First-principles data

wurtzite CdO(11-20) surface, 7.3 Å thick film
functional: DFT (PBEsol)
computed bandgap: 0.7 eV
experiment: bulk CdO (Fm-3m): optical gap = 2.5 eV (direct)

rock-salt SnAs (Fm-3m), (110) surface, 6.1 Å film
functional: MACE-MPA-0 (machine-learned potential)
surface energy: 0.5 J/m2

SnPtS4 (tin platinum sulfide) (C2/m), two-dimensional structure, number of layers: 2
functional: DFT-LDA
computed bandgap: 0.9 eV

GaAlO3 (Cm), neutral Ga vacancy (6-fold site), 30-atom cell
functional: RPBE
net spin magnetization integrated over the cell: 3 μ_B
largest atomic spin magnetic moment: 0.426 μ_B

Ga4AlP5 (gallium aluminum phosphide) (Imm2), (1 0 0)-oriented surface, 5.8 Å thick film
functional: r²SCAN+D3(BJ)
E_vac − E_VBM: 5.7 eV

Hf2RuNi intermetallic (P4/mmm), (1 1 0)-oriented surface, 6.8 Å thick film
functional: DFT (PBE)
density of states within about 0.2 eV of the Fermi energy: 0.764 states/eV per atom

rocksalt RbBr (Fm-3m), point defect S(Br), 12.5% S doping
functional: DFT (r2SCAN)
length of lattice vector a: 6.913 Å
average distance from the impurity site to the 6 nearest atoms: 3.441 Å
change in average atomic volume: -0.605 %

diamond-cubic Ge (Fd-3m), (110) surface, 8.1 Å film, hydrogen-capped
functional: AM05
conduction band minimum below the vacuum level: 3.4 eV

SnZrS2Se2 (Pm)
functional: PBE+D3(BJ)
average interlayer spacing: 5.925 Å

La2CuO4 (lanthanum copper oxide) (Cmce), neutral point defect V(La), 28-atom host supercell
functional: AM05
density of states within about 0.4 eV of the Fermi energy: 0.334 states/eV per atom

Ga3N2As (I-4m2)
functional: DFT (PBE)
heat of formation: -0.2 eV/atom

fcc Rh(0 0 1) surface, 20.9 Å thick film
functional: DFT (PBE)
E_vac − EF: 5.1 eV
experiment: Rh (fcc, Fm-3m): work function = 4.8 eV (photoelectric)